Computed values

At the DD-PBE0 on HSE06 geometries level, a pair made of In-site Si and P-site O (Si$_\text{In}$–O$_\text{P}$) in indium phosphide (InP) (charge +1, spin 1/2, about Cs symmetry, nucleus: In with 1 O at 2.27 Å and 3 P at 2.55 to 2.65 Å, 4.02 Å from the atom with the most spin) (remark: this charge is never the stable one; the isotropic part lacks core polarization) shows an A$_{iso}$(¹¹⁵In) of 156 MHz and a ¹¹⁵In dipolar hyperfine coupling T (A∥ = A$_{iso}$ + 2T) of 12.1 MHz. According to ωB97M-V/SMD//B3LYP-D4 with 12 explicit outer waters plus a DLPNO-CCSD(T) correction found without them, the aqueous equilibrium [Pt(NH2OH)(H2O)3]²⁺ + NH2OH ⇌ [Pt(NH2OH)2(H2O)2]²⁺ + H2O (ligand, in any protonation state: hydroxylamine) (remark: the same calculation in ωB97M-V/SMD missed its lab check; the method's mean absolute error on like measurements is 2.3 log units) has a log₁₀ K$_{bind}$ (25 °C) of 10.3. At the optB88-vdW//rev-vdW-DF2 level, the reaction SiH2Cl2* → SiHCl2* + H* on Si-terminated CoSi2(111) precovered with 2.7 Me-amd per nm² (1.49 nm² cell, Me-amd: N,N'-dimethylacetamidinate) (remark: the same calculation in rev-vdW-DF2 missed its lab check on clean surfaces' barriers; the layer has a lower arrangement that the search missed; any barrier to entering the layer is left out) shows an energy of the activated complex relative to the reactant in the gas phase of -0.84 eV. At the DD-RSH-CAM level, C-site Cd (Cd$_\text{C}$) in silicon carbodiimide nitride (Si$_{2}$CN$_{4}$) (Aea2) shows a distance between Cd and its nearest neighbor N in the +4 charge state of 2.23 Å, a Cd dopant offset from the lattice site at q = +4 of 2.76 Å, a distance between Cd and its nearest neighbor N in the +3 charge state of 2.28 Å, a Cd dopant offset from the lattice site at q = +3 of 2.49 Å, a distance between Cd and its nearest neighbor N in the +2 charge state of 2.31 Å and a Cd dopant offset from the lattice site at q = +2 of 1.81 Å. According to RPBE//rev-vdW-DF2, the reaction Ni(CH2CHCH2)2* → Ni(CH2CHCH2)* + CH2CHCH2* on Si-terminated NiSi2(111) precovered with 7.8 Cl per nm² (1.15 nm² cell) (remark: the surface itself rearranges; the layer rearranges into a higher form than its reference, and a lower one may exist) has an energy of the activated complex relative to the reactant in the gas phase of 2.22 eV. At the CCSD(T)//ωB97X-D3(BJ) level, the gas-phase dissociation Nb(NtBu)F → NbF + NtBu (remark: not checked against measurements; some of this molecule's thresholds have a large triples correction) shows a bond dissociation energy (BDE) at 0 K of 5.65 eV. According to r2SCAN, an ordered alloy with Sb substituting for 1 of 16 Ge atoms in germanium (Ge) (Fd$\bar{3}$m) (neutral Ge$_{15}$Sb supercell, space group R3m, uniaxial tension along [111], all other stress components relaxed) has a tensile stress (true) at 1% extension of 0.60 GPa, a tensile stress (true) at 2.5% extension of 2.11 GPa, a tensile stress (true) at 5% extension of 4.57 GPa, a tensile stress (true) at 7.5% extension of 6.79 GPa, a tensile stress (true) at 10% extension of 8.75 GPa and a tensile stress (true) at 12.5% extension of 10.3 GPa. According to DD-r2SCAN, a pair made of Ga-site Si and Ga-site Mg (Si$_\text{Ga}$–Mg$_\text{Ga}$) in beta-gallium oxide (C2/m) (lowest-energy configuration for each charge state) (remark: not checked against measurements) has a relaxation volume of the defect with charge 0 of -1.7 Å³, a rate of change of formation energy with (001) in-plane biaxial tensile strain at charge 0 of 10 meV/% and a slope of defect formation energy vs. axial tensile strain, uniaxial stress in the [100] direction, q = 0 of -9 meV/%.